* interstitial F in amorphous In-Zn oxide (In:Zn = 1:1): HSE06 (relaxed in HSE06) (remark: a learned potential made the glass; not checked against measurements; a lower hop is often missed; one hop doesn't show how mobile it is) σ over sites of the minimum single-hop migration barrier, F at q = -1 0.43 eV
* a-In-Sc-O (In:Sc = 5:1) containing an H_i defect: HSE06 (relaxed in HSE06) (remark: a learned potential made the glass; not checked against measurements; in r2SCAN it would probably ionise first at some sites) std. dev. of the lowest single-hop energy barrier over sites, H migration among metal sites, charge state -1 0.34 eV
* Cl_O in amorphous In-Ga oxide (In:Ga = 1:1): hybrid DFT (HSE06) (remark: a learned potential made the glass; not checked against measurements; a lower hop is often missed; one hop doesn't show how mobile it is) σ over sites of the minimum single-hop migration barrier, Cl at q = +1 0.66 eV
* oxygen interstitial (O_i) in a-In-Ga-Zn-O with In:Ga:Zn = 1:4:1: DFT (r2SCAN) (remark: a learned potential made the glass; not checked against measurements; it may sooner change its charge at most sites; a lower hop is often missed) standard deviation over sites of the lowest single-hop barrier (charge 0, the O-O bond passes to another pair of O) 0.26 eV
* chlorine interstitial (Cl_i) in a-In-Ga-Zn-O with In:Ga:Zn = 1:2:1: DD-PBE0 (remark: a learned potential made the glass; not checked against measurements; a lower hop is often missed; one hop doesn't show how mobile it is) σ over sites of the minimum single-hop migration barrier, Cl at q = -1 0.95 eV
* O-site vacancy in 5:1 In:Nb amorphous oxide (cation atomic ratio): HISS (remark: a learned potential made the glass; not checked against measurements) σ over sites of the lowest single-hop barrier for vacancy migration, charge +2 0.42 eV
* V_O(2H) in amorphous InGaZnO4 obtained with a 3 K/ps quench: hybrid DFT (HSE06) (remark: a learned potential made the glass; not checked against measurements; in r2SCAN it would probably ionise first at some sites) std. dev. over sites of the lowest activation energy Ea for forming H2 from two metal–hydrogen bonds in one step (charge 0) 0.29 eV
* O-site vacancy in 14:1 In:W amorphous oxide (cation atomic ratio): DD-PBE0 (remark: a learned potential made the glass; not checked against measurements) σ over sites of the lowest single-hop barrier for vacancy migration, charge +2 0.31 eV
* a-Ga-Zn-O (Ga:Zn = 2:1) containing an O_i defect: DD-PBE0 (remark: a learned potential made the glass; not checked against measurements; it may sooner change its charge at most sites; a lower hop is often missed) standard deviation over sites of the lowest single-hop barrier (charge 0, the O-O bond passes to another pair of O) 0.24 eV
* substitutional chlorine impurity (Cl_O) in amorphous In-Ga-Zn-O of composition In:Ga:Zn = 4:2:3: HISS (remark: a learned potential made the glass; not checked against measurements; a lower hop is often missed; one hop doesn't show how mobile it is) σ over sites of the minimum single-hop migration barrier, Cl at q = +1 0.49 eV
* Cl_O in amorphous Ga-Zn oxide (Ga:Zn = 5:1): DFT (r2SCAN) (remark: a learned potential made the glass; not checked against measurements; a lower hop is often missed; one hop doesn't show how mobile it is) σ over sites of the minimum single-hop migration barrier, Cl at q = +1 0.98 eV
* hydrogen interstitial (H_i) in a-Ga-Sn-Zn-O with Ga:Sn:Zn = 1:2:4: hybrid DFT (HSE06) (remark: a learned potential made the glass; not checked against measurements; a larger cell would probably lower r2SCAN's barrier at some sites) standard deviation across sites of the minimum activation energy for a single hop of H from a metal to a hydroxyl, in the -1 charge state 0.47 eV